When the cesium fluoborate (0 0 1) surface (#62) (11.5 Å thin film) is calculated with vdW-DF3-opt1, the conduction band minimum below the vacuum level is 1.30 eV.

We ran PBEsol on the monoclinic europous iodide (0 0 1) surface (7.7 Å thin film) and found that its conduction band minimum below the vacuum level is 2.67 eV.

We ran TASK on a sheet of NbSe2Cl2 (P-1) (2 layers) and found that its conduction band minimum below the vacuum level is 3.78 eV.

When an atomically thin sheet of BiFS is calculated with WC (remark: doubtful), the conduction band minimum below the vacuum level is 5.12 eV.

We ran r2SCAN on the CsSe2TeTl (0 1 0) surface (#12) (5.4 Å thin film) and found that its conduction band minimum below the vacuum level is 2.54 eV.

We ran TASK on an atomically thin sheet of ordered WSe0.5Te1.5 (#11) (1L) (remark: doubtful) and found that its conduction band minimum below the vacuum level is 3.50 eV.

When the Mg3S2Se (1 0 0) surface (#71) (3.7 Å thin film) is calculated with r2SCAN, the conduction band minimum below the vacuum level is 3.08 eV.

We ran PBEsol on the CaHSbZn (11-20) surface (#166) (10.8 Å thin film) and found that its conduction band minimum below the vacuum level is 3.42 eV.

When the CuSbSe3Sn (1 1 0) surface (#11) (10.7 Å thin film) is calculated with SCAN+rVV10, the conduction band minimum below the vacuum level is 4.05 eV.

We ran HSE06 on a (100)-oriented slab of KLiS (with a thickness of about 13 Å) and found that its conduction band minimum below the vacuum level is 1.30 eV.

When the BrKO3 (11-20) surface (#160) (11.9 Å thin film) is calculated with MS2, the conduction band minimum below the vacuum level is 2.28 eV.

We ran HISS+SOC on the ordered Rb0.5K0.5BiO2 (1 0 0) surface (#5) (6.5 Å thin film) and found that its conduction band minimum below the vacuum level is 1.93 eV.

When a sheet of HfTiSe4 (C2/m) (1 layer) is calculated with r2SCAN+D3(BJ), the conduction band minimum below the vacuum level is 5.38 eV.

We ran HSE06 on an atomically thin sheet of SSe3Sn3 (#11) (1L) and found that its conduction band minimum below the vacuum level is 4.37 eV.

When a sheet of InSiS3 (P-31m) (3 layers) is calculated with r2SCAN+D3(BJ), the conduction band minimum below the vacuum level is 4.51 eV.

When the GaLa2N3 (0 0 1) surface (#15) (5.9 Å thin film) is calculated with HISS, the conduction band minimum below the vacuum level is 1.88 eV.